First-principles data

gas-phase reaction [BeH2]2 → 2 BeH2 by a collision-limit estimate on ωB97M(2)//PBE0-D3(BJ) (remark: not checked against measurements) -> log10 of an upper bound on the high-pressure rate constant in s⁻¹ (200 °C) 2.2, log10 of an upper bound on the high-pressure rate constant in s⁻¹ (300 °C) 4.6, log10 of an upper bound on the high-pressure rate constant in s⁻¹ (400 °C) 6.3
Mo(110) slab with a p(2×1) array of O adatoms in threefold-coordinated hollows (½ monolayer), C atom (in CH3O; bonded to 3 H and O) of reacted SiMe3(OMe) (split into C3H9Si (on O) and CH3O (on Mo)), coverage 0.89 per nm² by r²SCAN ΔSCF on r²SCAN+rVV10 geometries (remark: its lab check passed, but had no case like this; other products may be lower) -> core-level C 1s binding energy (from the Fermi level, calibrated to one measured line) 286.18 eV
SrAg₂Ge₂ in I4/mmm, No. 139 by r²SCAN + SOC (remark: not checked against measurements) -> product ρλ of resistivity and mean free path (constant mean free path, along a) 18.8 ×10⁻¹⁶ Ω m², product ρλ of resistivity and mean free path (constant mean free path, along c) 12.3 ×10⁻¹⁶ Ω m², product ρλ of resistivity and mean free path (constant mean free path, averaged over directions) 16.0 ×10⁻¹⁶ Ω m²
3C-SiC in F-43m, interstitial Fe, neutral, 2 unpaired electrons, 1e20 defects/cm³ by r²SCAN + T-matrix and Boltzmann transport (remark: this method missed its lab check; leaves out scattering by the defect's spin or reorientation) -> mean phonon-defect scattering rate (2 THz) 0.68 ns⁻¹, mean phonon-defect scattering rate (3 THz) 6.6 ns⁻¹, mean phonon-defect scattering rate (4 THz) 130 ns⁻¹, mean phonon-defect scattering rate (6 THz) 190 ns⁻¹, mean phonon-defect scattering rate (8 THz) 120 ns⁻¹, mean phonon-defect scattering rate (12 THz) 120 ns⁻¹
dissociative ionization of gaseous CF₃COF to CF₃⁺ + FCO + 2e⁻ by electron impact, parent molecule: trifluoroacetyl fluoride by CCSD(T)//ωB97X-D3(BJ) -> thermochemical threshold energy at 0 K 12.89 eV
Si(110) terminated by one H atom per outermost Si atom, reaction Si-H* + SiMe3(NMe2) → Si-SiMe3* + HNMe2 (ligand exchange on a hydrogen-ended surface), 1.25 nm² cell by ωB97M-V//r²SCAN+rVV10 with a CCSD(T) cluster correction (remark: not checked against measurements) -> activation barrier (from the adsorbed state) 1.70 eV, transition-state energy (relative to the separated reactants) 1.21 eV, reverse barrier (from the adsorbed products) 1.24 eV, overall barrier (largest rise from any state to a later one, desorption included) 1.70 eV
fluorinated monoclinic HfO2(-111), with 18.3 F per nm², band of the Hf-F stretch of F bonded to three Hf (mixed with the skeletal bend at Hf bonded to five F and four O; skeletal bend at Hf bonded to four F and three O; 5 modes per cell), 1.3 nm² cell by PBEsol (remark: not checked against measurements; less sure, as it couples to atoms that were held; rough, from few k-points) -> infrared intensity (per cell, summed over both in-plane directions) 140 km/mol
β-Si₃N₄ in P6₃/m, No. 176, antisite N on the Si sublattice, charge -3 by r2SCAN (remark: such values missed their lab check; the frozen core may make Si's shifts 10 to 20% too large) -> initial-state Si 2p binding-energy shift from the perfect crystal (one atom 2.3 Å from the defect's centre) -1.95 eV, initial-state Si 2p binding-energy shift from the perfect crystal (one atom 2.6 Å from the defect's centre) -1.60 eV, initial-state Si 2p binding-energy shift from the perfect crystal (one atom 2.7 Å from the defect's centre) -1.31 eV, initial-state Si 2p binding-energy shift from the perfect crystal (one atom 2.8 Å from the defect's centre) -1.64 eV, initial-state Si 2p binding-energy shift from the perfect crystal (one atom 3.2 Å from the defect's centre) -2.35 eV, initial-state Si 2p binding-energy shift from the perfect crystal (one atom 3.4 Å from the defect's centre) -2.38 eV
B4 ZnO, complex formed by a Cu atom occupying a Zn lattice site and a vacancy on the Zn sublattice, charge +1, spin 2, about C1 symmetry, nucleus: O with 3 Zn at 2.01 Å, 5.11 Å from the atom with the most spin by r²SCAN on HSE06 geometries (remark: the ground state is unsure; sensitive to the k-mesh) -> quadrupole coupling eQVzz/h of ¹⁷O -6.67 MHz, net spin on the atom (in its Voronoi cell) 0.561 electrons
amorphous In-Ga-Zn oxide (In:Ga:Zn = 1:1:4), O atom (bonded to 4 Zn; 3.77 Å from the defect) at an O vacancy holding two H (charge +2; as one H on metal and a hydroxyl; the missing O was bonded to 1 Ga and 2 Zn; nearest metals Ga at 1.8 Å, Zn at 1.9 Å, Zn at 2.9 Å, Ga at 3.3 Å and Zn at 3.4 Å) by HSE06 on r²SCAN geometries (remark: such values missed their lab check; a learned potential made the glass) -> quadrupole coupling C_Q of ¹⁷O 4.53 MHz
the transition state of the gas-phase protolysis SiH2Cl2 + CH3OH → SiH2ClOCH3 + HCl, singlet path by ωB97X-D3(BJ) -> H-Cl distance (forming bond) 1.73 Å, H-Cl Mayer bond order (forming bond) 0.36
MgO in Fm3̄m, No. 225, C atom occupying a Mg lattice site, charge -2, 2 unpaired electrons, C relaxed off the site, like an interstitial beside a vacancy by PBEsol (partly with r²SCAN force constants) + T-matrix (remark: not checked against measurements; the defect's scattering is probably a little low; a weak resonance can come from the cell's size; leaves out scattering by the defect's spin or reorientation) -> resonant phonon-scattering frequency 2.5 THz
glassy InGaZnO₄, O atom (bonded to 2 In and 1 Zn; 3.39 Å from the defect) at an O vacancy holding one H (charge -1; as H on metal; the missing O was bonded to 3 In; nearest metals In at 1.9 Å, In at 2.0 Å, In at 2.2 Å, Zn at 3.0 Å and In at 3.1 Å) by LAK on r²SCAN geometries (remark: such values missed their lab check; a learned potential made the glass; it may ionize in a larger cell; metals trap two of the electrons, and in HSE06 such forms are almost never as stable as charge +1) -> quadrupole coupling C_Q of ¹⁷O 3.17 MHz
amorphous indium gallium oxide with an atomic In:Ga ratio of 1:5, O atom (bonded to 3 Ga at 1.83 to 1.98 Å), defect-free, quenched sample 1 by LAK on r²SCAN geometries (remark: such values missed their lab check; a learned potential made the glass) -> quadrupole coupling C_Q of ¹⁷O 6.05 MHz
gas-phase unimolecular decomposition of the AlCl₂(NH₂) cation to the AlCl₂ cation and neutral NH₂ by ωB97M-V//ωB97X-D3(BJ) (remark: not checked against measurements) -> dissociation energy at 0 K 2.46 eV
CdI2-type HfS₂, C atom occupying a S lattice site by G₀W₀@r²SCAN + r²SCAN+rVV10 relaxation energies (remark: not converged with the cell's size; not checked against measurements) -> transition level above valence band (+2/+1) 0.76 eV
an O vacancy holding one H in amorphous In2O3, Fermi level at the conduction band minimum, against ½O2 and ½H2 by r2SCAN (remark: a learned potential made the glass; not checked against measurements; only 7 of 21 sites gave a value; some of its traps are shallow in r2SCAN, and may ionise in a larger cell) -> standard deviation over sites of the formation energy (charge -1) 0.46 eV
amorphous HfO₂ film on amorphous InGaZn₄O₇, O atom (bonded to 3 Hf at 1.95 to 2.24 Å; 5.6 Å into the amorphous HfO2 from the interface) in a stack by r²SCAN ΔSCF on HSE06 geometries (remark: atoms' shifts narrowly missed their lab check; one small model of the interface; includes this model's interface dipole) -> core-level O 1s binding-energy shift (relative to the mean line inside the amorphous InGaZn4O7) -0.20 eV
reaction cyclo[CH(SiI₃)CHCHCHCH]* → cyclo[CH(SiI₂)CHCHCHCH]* + I* on Si-terminated CoSi₂(111) by harmonic transition-state theory on rev-vdW-DF2 (remark: this method missed its lab check on barriers) -> log10 of the forward rate constant in s⁻¹ (200 °C) 6.5, log10 of the forward rate constant in s⁻¹ (300 °C) 7.8, log10 of the forward rate constant in s⁻¹ (400 °C) 8.7, log10 of the backward rate constant in s⁻¹ (300 °C, per site at unit coverages) -2.4, log10 of the reaction probability per collision from the gas (300 °C) -2.5
O-covered Cu(100) at a coverage of 11.8 O atoms/nm², starting from the clean surface, 1.01 nm² cell by RPBE//r²SCAN+rVV10 (remark: a rebuilt layer, which a real surface needn't reach; r2SCAN+rVV10 missed its lab check on level shifts) -> work function 4.76 eV, change in work function from the unmodified surface 0.42 eV
hydroxylated ZrO₂(1̄11) in the monoclinic phase, with 4.5 bridging OH/nm², reaction O-H* + MoO2Cl2 → O-MoO2Cl* + HCl at a full inhibitor layer of ethanol (bound by EtOH + OH* → C2H5O* + H2O; 4.5 per nm²), less one molecule per cell,, 1.33 nm² cell, gas at 10 Pa by transition-state theory on rev-vdW-DF2//r²SCAN+rVV10 (remark: not checked against measurements; a higher saddle may lie on the way; an unconfirmed saddle; the separated products may be too high; with estimated vibrations) -> log10 of the net rate per site in s⁻¹, ignoring competing reactions (250 °C) 4.2, log10 of the net rate per site in s⁻¹, ignoring competing reactions (400 °C) 4.2, log10 of the net rate per site in s⁻¹, ignoring competing reactions (550 °C) 4.1
the reaction Al(EtCp)Cl* → AlCl* + (EtCp)* on Al/Ni-terminated NiAl(110) by rev-vdW-DF2 (remark: the saddle has no imaginary mode on a rigid slab) -> Al-C distance in the transition state (breaking bond) 2.96 Å, net Bader charge on the adsorbate in the transition state 0.15 e, zero-point correction to the forward barrier -0.04 eV
pristine AlN (101̄0) facet, surface N atom (bonded to 3 Al, and to Si of the adsorbate; 0.2 Å above the adsorbate-free surface's top heavy atom) beside reacted SiMe4 (split into C3H9Si (on Al and N) and CH3 (on Al)), coverage 1.08 per nm² by r²SCAN on r²SCAN+rVV10 geometries (remark: other products may be lower) -> Bader charge of N (ground state) -2.39 e, Bader charge of N (with the core hole, counting its charge) -1.78 e
one H atom captured in an O vacancy in a-InGaZnO_x (In:Ga:Zn = 1:1:2), mean over sites by HSE06 + transition-state theory with r²SCAN prefactors (remark: a learned potential made the glass; not checked against measurements) -> log10 of the lowest-barrier hop's rate per second (charge +1, H moves among the metals, at 100 °C) -10.8, log10 of the lowest-barrier hop's rate per second (charge +1, H moves among the metals, at 250 °C) -3.9, log10 of the lowest-barrier hop's rate per second (charge +1, H moves among the metals, at 400 °C) -0.1